compound  system  functional  remark  result
gaseous MoCl(NCMe)2  name: bis(acetonitrile)chloromolybdenum  CCSD(T)//ωB97X-D3(BJ)  not checked against measurements; the ion may have a lower form  adiabatic electron affinity EA_ad 1.60 eV
gaseous MnCp(CO)2(NCMe)  name: (acetonitrile)dicarbonyl(cyclopentadienyl)manganese  B2GP-PLYP-D3(BJ)//ωB97X-D3(BJ)  not checked against measurements; the double hybrid and the other functionals disagree; the ion may have a lower form; spin-contaminated  adiabatic EA (anion relaxes to weakly associated fragments) -0.57 eV
gaseous Ir(acac)  name: (acetylacetonato)iridium  CCSD(T)//ωB97X-D3(BJ)  not checked against measurements; a ground state's spin is unsure  adiabatic electron affinity EA_ad 0.73 eV
gaseous Cr(CO)5(SMe2)  name: pentacarbonyl(dimethyl sulfide)chromium  ωB97M-V//ωB97X-D3(BJ)  not checked against measurements  adiabatic EA (anion relaxes to weakly associated fragments) 0.80 eV; VDE (anion optimizes to a loose complex of fragments) 2.40 eV
gaseous CoCp(CO)(NCMe)  name: (acetonitrile)(carbonyl)(cyclopentadienyl)cobalt  B2GP-PLYP-D3(BJ)//ωB97X-D3(BJ)  not checked against measurements; the double hybrid and the other functionals disagree; a ground state's spin is unsure; the ion may have a lower form  adiabatic EA (anion relaxes to weakly associated fragments) -0.43 eV
gaseous W(CO)3(NMe3)  name: tricarbonyl(trimethylamine)tungsten  ωB97M-V//ωB97X-D3(BJ)  not checked against measurements  adiabatic electron affinity EA_ad 0.75 eV
gaseous Pt(dmap)  name: (1-dimethylamino-2-propoxo)platinum  ωB97M-V//ωB97X-D3(BJ)  not checked against measurements  AEA (anion rearranges) 1.18 eV